Simulation summary

Formula  Case  Functional  Remark  Result
freestanding (110)-oriented monoclinic ZrO2 (P21/c) thin film with a thickness of 8 cation layers  with 3 NH3 taken up on each face per 39 Å² cell  r2SCAN+rVV10  not checked against measurements  interlayer separation Δz between cation planes 1 and 2 (plane 1 at the surface, two-face average) 1.447 Å; interlayer separation Δz between cation planes 2 and 3 (plane 1 at the surface, two-face average) 2.158 Å; interlayer separation Δz between cation planes 3 and 4 (plane 1 at the surface, two-face average) 1.499 Å; interlayer separation Δz between cation planes 4 and 5 (plane 1 at the surface, two-face average) 2.136 Å
gas-phase reaction InCp + NH3 → In(NH2) + CpH  -  PBE0-D3(BJ)  not checked against measurements; the saddle lies below the separated products; the barrier from the reactants' complex may be much higher  ΔH‡ (298 K), one step, relative to separated reactants 95.8 kJ mol⁻¹; ΔS^‡ of the elementary step at 298 K and 1 bar, vs. separated reactants -133 J/(mol K)
gas-phase dissociation MgCp(NCO) → Mg(NCO) + Cp  -  ωB97M-V//ωB97X-D3(BJ)  not checked against measurements  BDE at 0 K 3.66 eV
zinc-blende SiC  Fe replacing Si (Fe_{Si}), charge -1, 5 unpaired electrons, no free-carrier scattering  PBEsol (partly with r2SCAN force constants) + T-matrix and Boltzmann transport  the same calculation in r2SCAN missed its lab check on dopants that give free carriers; the defect's scattering is probably a little low; leaves out scattering by the defect's spin or reorientation; may not be converged in the phonon mesh  critical defect density nc for a 10% loss of lattice thermal conductivity (LTC) at 300 K 4.9e+18 cm⁻³; critical defect density nc for a 50% loss of lattice thermal conductivity (LTC) at 300 K 1e+20 cm⁻³
gas-phase reaction CH3CH2SH + Si(NH2)4 → NH3 + Si(NH2)3(SCH2CH3)  second reactant: a molecular model of an amino group; surface modeled: silicon nitride  transition-state theory with Eckart tunneling on CCSD(T)//ωB97X-D3(BJ)  not checked against measurements; part of the path wasn't followed, so the barrier may be higher  log₁₀[k∞(100 °C)/(cm³ molec⁻¹ s⁻¹)] -26.9; log₁₀[k∞(200 °C)/(cm³ molec⁻¹ s⁻¹)] -24.4; log₁₀[k∞(300 °C)/(cm³ molec⁻¹ s⁻¹)] -22.7; log₁₀[k∞(400 °C)/(cm³ molec⁻¹ s⁻¹)] -21.5
pristine surface of amorphous Al2O3  surface Al atom (bonded to 4 O; 1.8 Å below the surface's top heavy atom; one of 9 alike)  r2SCAN+rVV10  one small patch, and a learned potential made the glass  smallest bond length d(Al–O) 1.70 Å; longest Al-O bond distance 1.83 Å
SiMe3(OEt) adsorbed on bare monoclinic WO3(001)  coverage 0.92 per nm², intact  HSE06-D3//r2SCAN+rVV10  not checked against measurements; at best metastable, as a reacted form is lower in r2SCAN+rVV10  adsorption energy, defined as E(adsorbate/surface) − E(surface) − E(free adsorbate) -0.90 eV
transition state of the gas-phase ligand exchange Co(CH2CHCH2)(CO)3 + SiH3N(CH3)2 → Co(N(CH3)2)(CO)3 + SiH3CH2CHCH2  singlet path  ωB97X-D3(BJ)  -  length of the breaking Co–C bond 2.19 Å; order of the breaking cobalt-carbon bond from Mayer analysis 0.87; length of the breaking Si–N bond 1.90 Å; order of the breaking silicon-nitrogen bond from Mayer analysis 0.71; length of the forming Co–N bond 2.09 Å; forming-bond Co-N Mayer BO 0.43
a Ge dangling bond (backed by three Ge) near the interface of SiO2 on Ge(001)  0.7 Å into the Ge from interface 1, total charge 0, reaction: Ge• + H2 → Ge-H + H  HISS + transition-state theory with a kT/h prefactor  one path at one site in one model; not checked against measurements  log10(k_forward [s⁻¹]), ZPE included, at 125 °C -4.0; log10(k_forward [s⁻¹]), ZPE included, at 400 °C 3.1
Cl loss from SiClOC(CH3)(CHC(CH3)(O))* to form SiOC(CH3)(CHC(CH3)(O))* + Cl* on PtSi(011) (Si-terminated, axis convention b < a < c)  -  harmonic transition-state theory on rev-vdW-DF2  this method missed its lab check on barriers  log10 of the rate constant of the forward reaction in s⁻¹ at 200 °C 8.1; log10 of the rate constant of the forward reaction in s⁻¹ at 300 °C 8.9; log10 of the rate constant of the forward reaction in s⁻¹ at 400 °C 9.4; log10(k_rev/s⁻¹) at 300 °C, per site at unit coverages 8.6
one Mg atom on suspended single-layer 1H-TaS2 containing one Ta vacancy  -  RPBE on rev-vdW-DF2 geometries  the same calculation in r2SCAN+rVV10 missed its lab check  binding strength at the deepest site, measured from the isolated atom (positive if bound) 4.62 eV; ΔE_min (ref. adatom on pristine sheet) -2.57 eV
formation of Ti(NH2)* and HN(CH3)2* from Ti(HN(CH3)2)(NH2)* on TiN(100) terminated by both N and Ti atoms  -  harmonic transition-state theory on rev-vdW-DF2  this method missed its lab check on barriers  log10 of the rate constant of the forward reaction in s⁻¹ at 200 °C 2.6; log10 of the rate constant of the forward reaction in s⁻¹ at 300 °C 4.3; log10 of the rate constant of the forward reaction in s⁻¹ at 400 °C 5.6; log10(k_rev/s⁻¹) at 300 °C, per site at unit coverages 8.5